First-principles data

## NbMnAs in P-62m
HISS results
remark: not the ground state
calculated bandgap energy: 0.00 eV

## HgZn5Te6 in P3m1
DFT-r2SCAN results
calculated bandgap energy: 0.92 eV